DFT results

Task: estimate the HSE06 ΔSCF on r2SCAN+rVV10 geometries result for a Cl atom (in ClF, which has no bond to the surface; bonded to F; accepting 2 H bonds from N) of reacted ClF3 (split into ClF2 (with no bond to the surface) and F (on H)) on NH2/NH3-terminated AlN(0001) (3:1, one adsorbate on each top Al atom) (at a coverage of 1.00/nm²) (remark: not checked against measurements; the slab has an unscreened polarization field; other products may be lower; less sure, as electrons probably drifted into a level that the hole pulls down).
Answer: ΔBE(Cl 2p3/2) vs. gas-phase ClF3 (reference Cl bonded to 3 F) -8.53 eV

Q: What does r2SCAN ΔSCF on r2SCAN+rVV10 geometries give for a Cl atom (bonded to Si, and to Hf of the surface; Cl-Si 2.30 Å, Cl-surface Hf 2.69 Å) of intact adsorbed SiMeCl3 on hydroxylated (-111) surface of monoclinic HfO2 with 2.3 terminal and 2.3 bridging OH groups per nm² (at a coverage of 0.76/nm²) (remark: not checked against measurements; at best metastable, as a reacted form is lower)?
A: The core-level Cl 2p3/2 binding-energy shift (relative to Cl bonded to Si in gaseous SiMeCl3) is -2.26 eV, the initial-state part of the Cl 2p3/2 shift (relative to Cl bonded to Si in gaseous SiMeCl3) is -0.74 eV and the final-state (screening) part of the Cl 2p3/2 shift (relative to Cl bonded to Si in gaseous SiMeCl3) is -1.52 eV.

Task: estimate the HSE06 ΔSCF on r2SCAN+rVV10 geometries result for a Cl atom (in Cl2Si; bonded to Si; one of 2 alike) of reacted SiCl4 (split into Cl2Si (on N) and 2 × Cl (on Si)) on bare β-Si3N4(10-10) (coverage 0.76 per nm²) (remark: not checked against measurements; other products may be lower).
Answer: Cl 2p3/2 core-electron binding energy shift (ΔCEBE) relative to Cl bound to Si in an isolated SiCl4 molecule -1.01 eV

Q: What does HSE06 ΔSCF on r2SCAN+rVV10 geometries give for a Cl atom (bonded to Si of the surface) of the adsorbed product of the step SiCl3* → SiCl2* + Cl* (earlier: Si2Cl6 dissociates at its bond to SiCl3; SiCl3 = trichlorosilyl) on bare Si(100) slab with p(2×2) dimer buckling (at a coverage of 0.85/nm²) (remark: not checked against measurements; the product may have lower forms)?
A: The Cl 2p3/2 core-electron binding energy shift (ΔCEBE) relative to Cl bound to Si in an isolated Si2Cl6 molecule is -2.54 eV.

Task: estimate the PBEsol ΔSCF on r2SCAN+rVV10 geometries result for a Cl atom (in Cl4Hf; bonded to Hf, and to Ga of the surface; accepting an H bond from N) of reacted HfCl4 (turned into Cl4FHf (with F from the slab, on F and Ga)) on GaN(10-10), with one F on each top Ga and one H on each top N (at a coverage of 1.01/nm²) (remark: not checked against measurements; other products may be lower).
Answer: Cl 2p3/2 core-electron binding energy shift (ΔCEBE) relative to Cl bound to Hf in an isolated HfCl4 molecule -0.85 eV

Task: estimate the RPBE ΔSCF on r2SCAN+rVV10 geometries result for a Cl atom (in CH3ClSi; bonded to Si, and to Ru of the surface) of reacted SiMeCl3 (split into CH3ClSi (on O and Ru) and 2 × Cl (on Ru)) on Ru(0001)-(2×2) with 0.25 ML of O in hcp sites (at a coverage of 0.99/nm²) (remark: not checked against measurements; other products may be lower).
Answer: core-level Cl 2p3/2 binding-energy shift (relative to Cl bonded to Si in gaseous SiMeCl3, after adding the adsorbate-free surface's work function) -2.37 eV

Q: What does HSE06 ΔSCF on r2SCAN+rVV10 geometries give for a Cl atom (bonded to C of the surface) of reacted AlCl3 (split into AlCl2 (on O) and CH3Cl (with CH3 from the slab, with no bond to the surface)) on SiO2(101) (α-cristobalite, 4.9 OCH3 nm⁻²) (at a coverage of 0.61/nm²) (remark: not checked against measurements; other products may be lower)?
A: The Cl 2p3/2 core-electron binding energy shift (ΔCEBE) relative to Cl bound to Al in an isolated AlCl3 molecule is -2.10 eV.

Task: estimate the PBEsol ΔSCF on r2SCAN+rVV10 geometries result for a Cl atom (in Cl3Ti; bonded to Ti, and to Pd of the surface; one of 3 alike) of the adsorbed product of the step TiCl4 → TiCl3* + Cl* on clean Pd(111) surface (at a coverage of 0.95/nm²) (remark: not checked against measurements; the product may have lower forms).
Answer: Cl 2p3/2 BE shift (after adding the work function of the surface without adsorbates, reference: Cl attached to Ti in TiCl4 vapor) -2.47 eV